DFT results

Pt2TiSSe5 [P3m1, trigonal], Sb(S), 1 out of 4 / DFT-r2SCAN (remark: doubtful: it includes the strain energy of another functional's geometry) / substitutional energy: 0.6 eV
In3Rh2Hf3 [P-62m, hexagonal], Pt(Rh), 1 out of 6 / DFT-HSE06 / substitutional energy: -0.3 eV
Ti3VC2N2 [P4/mmm], Sn substituting for V, 1 in 4 / PET-OMAD-S (machine-learned potential) / substitutional energy: 5.2 eV
Mg2Sr5Ba5 [C2/m, monoclinic], Na(Sr) (13-fold site), 1 out of 15 / WC (remark: doubtful: it includes the strain energy of another functional's geometry) / substitutional energy: 0.1 eV
Nb2MoSe2Te4 [P3m1], Sb substituting for Te (site 3 of 4), 1 in 16 / DFT-HSE06 (remark: doubtful: it includes the strain energy of another functional's geometry) / substitutional energy: 0.9 eV
Nb2NaKO6 [Pm, monoclinic], Li(K), 1 out of 4 / PET-OMAD-S (machine-learned potential) / substitutional energy: 0.2 eV
ScRbTe2 [R3m, rhombohedral], Sb(Te) (site 2 of 2), 1 out of 14 / DFT-HSE06 (remark: doubtful: it includes the strain energy of another functional's geometry) / substitutional energy: 2.4 eV
BiCuBaTe3 [P-1, triclinic], Pb(Bi), 1 out of 6 / MACE-MPA-0 (machine-learned potential) / substitutional energy: -0.4 eV
In3Ni2 [P-3m1, trigonal], Mn(In) (11-fold site), 1 out of 18 / DFT-r2SCAN / substitutional energy: 0.2 eV
Nb2SrBa3O9 [P-3m1, trigonal], Zr(Nb), 1 out of 4 / PET-OMat-S (machine-learned potential) / substitutional energy: 0.0 eV
orthorhombic PtSi [Pnma], Al substituting for Pt, 1 in 16 / WC (remark: doubtful: it includes the strain energy of another functional's geometry) / substitutional energy: 2.0 eV
Sn8InCuAu6 [P-3m1, trigonal], Al(Sn) (site 2 of 4), 1 out of 24 / DFT-r2SCAN / substitutional energy: -0.2 eV
2H-WSe2 [P63/mmc], Hf substituting for W, 1 in 8 / GAM (remark: doubtful: it includes the strain energy of another functional's geometry) / substitutional energy: -0.5 eV
Zn5Mg2S6Se [R3m, rhombohedral], Al(Zn) (site 5 of 5), 1 out of 15 / r2SCAN+D3(BJ) (remark: doubtful: it includes the strain energy of another functional's geometry) / substitutional energy: 1.4 eV
zinc-blende CdTe [F-43m], Zr substituting for Cd, 1 in 16 / DFT-r2SCAN / substitutional energy: 0.8 eV
Sr2MgAu4In3 [C222], Li substituting for Au (site 1 of 3), 1 in 12 / DFT-PBEsol / substitutional energy: 0.2 eV
Mo10Si5P [I422], Sb substituting for Si (next to 8 Mo and 2 P), 1 in 15 / DFT-r2SCAN / substitutional energy: 3.5 eV
Sc2HfP2 [P4/mbm], Cl substituting for P, 1 in 16 / DFT-PBEsol / substitutional energy: 1.1 eV
ZnLi2GeS4 [Pc, monoclinic], In(Ge), 1 out of 4 / r2SCAN+D3(BJ)-ATM / substitutional energy: 1.1 eV
Mg2In9Ga [P4/mmm], Cd substituting for Mg, 1 in 4 / DFT-PBEsol / substitutional energy: 0.4 eV
A15 V3Pd [Pm-3n], Cd substituting for Pd, 1 in 8 / DFT-r2SCAN / substitutional energy: 1.8 eV
Al3InB2As6 [P1, triclinic], Pb(Al) (site 2 of 3), 1 out of 6 / DFT-r2SCAN / substitutional energy: 2.4 eV
Sn3ZnZr5 [P6_3/mcm, hexagonal], Ga(Sn), 1 out of 12 / DFT-PBEsol / substitutional energy: 0.5 eV
Sn2Li2Se3 [P-1, triclinic], Ga(Sn), 1 out of 10 / r2SCAN+rVV10+SOC / substitutional energy: 0.6 eV